First-principles data

| Formula | Symmetry | Case | Method | Result |
|---|---|---|---|---|
| wurtzite Si0.5Ge0.5 | - | (11-20) surface plane, H-terminated 5.9 Å slab | r2SCAN | calculated minimum direct band gap 2.864 eV |
| ordered Hf0.25Ti0.5Zr0.25O2 | P422 | - | HSE06 | calculated E_g 4.67 eV |